DFT results

* Ge₂N₈SiSn₃ (R3m), +1% uniaxial strain along [1-100], other dimensions held: PBEsol hole mass (harmonic mean over directions) 0.648 m_e, energy relative to the unstrained cell 1.169 meV/atom, uniaxial stress, positive in tension 4.052 GPa
* calcium scandium niobium oxide (Ca₂ScNbO₆) (Fm3̄m): PBEsol hole mass (harmonic mean over directions) 1.264 m_e
* strontium gallium tantalum oxide (SrGaTaO₅) (C2/c): vdW-DF-cx hole mass (harmonic mean over directions) 2.422 m_e
* F₃Ge₃NO₄ (R3): r2SCAN+rVV10 hole mass (harmonic mean over directions) 3.713 m_e
* CHBr₃ (P6₃), at 8 GPa: LDA (remark: doubtful) hole mass (harmonic mean over directions) 1.556 m_e
* InAl2B2Sb4As (Imm2): optPBE-vdW hole mass (harmonic mean over directions) 0.140 m_e
* Pb7SSe5Te (R3m): PBEsol (remark: doubtful: the gap is so narrow that the bands may be inverted) hole mass (harmonic mean over directions) 0.102 m_e
* sodium gold chloride (Na₅AuCl₄) (C2/m): revTPSS (remark: doubtful) hole mass (harmonic mean over directions) 0.933 m_e
* lead zinc sulfide (Pb₄ZnS₅) (I4): LAK (remark: doubtful: the cell isn't fully relaxed) hole mass (harmonic mean over directions) 0.530 m_e
* O₁₆SeSr₂TeV₄ (C2/m), at 6 GPa: PBEsol hole mass (harmonic mean over directions) 1.790 m_e
* CH₃GeNO (Pnma), at 2 GPa: rVV10 hole mass (harmonic mean over directions) 2.558 m_e
* Rb5LiSbAs (R3m): r²SCAN hole mass (harmonic mean over directions) 1.368 m_e
* Cs4Sr2Cl4IBr3 (Amm2): rSCAN (remark: doubtful) hole mass (harmonic mean over directions) 2.235 m_e
* H₂LiNaS₂ (Pm): PBEsol (remark: doubtful) hole mass (harmonic mean over directions) 0.964 m_e
* YCl3 (Pmmn): r²SCAN (remark: doubtful) hole mass (harmonic mean over directions) 1.887 m_e
* monoclinic Br₄C (C2/c), at 8 GPa: LDA (remark: doubtful) hole mass (harmonic mean over directions) 0.921 m_e
* B₂BiKO₆ (R3̄): LDA (remark: doubtful) hole mass (harmonic mean over directions) 3.974 m_e
* SSeTe₈Zn₁₀ (C222): PBEsol hole mass (harmonic mean over directions) 0.197 m_e
* Cl₆NS₂Sb (Immm): r2SCAN+D4 hole mass (harmonic mean over directions) 1.706 m_e
* magnesium scandium aluminum telluride (MgScAlTe₄) (I4̄), -0.5% uniaxial strain along [110]: r²SCAN (remark: doubtful) hole mass (harmonic mean over directions) 0.979 m_e
* C₈H₆I₄ (P1̄), at 6 GPa: rVV10 hole mass (harmonic mean over directions) 0.734 m_e
* CF5NS2 (P-1): GLLB-SC (remark: doubtful) hole mass (harmonic mean over directions) 7.578 m_e
* strontium calcium magnesium chloride (Sr₂CaMgCl₈) (Cmmm): PBEsol hole mass (harmonic mean over directions) 2.408 m_e
* WMoO6 (Cmmm): r²SCAN (remark: doubtful) hole mass (harmonic mean over directions) 1.870 m_e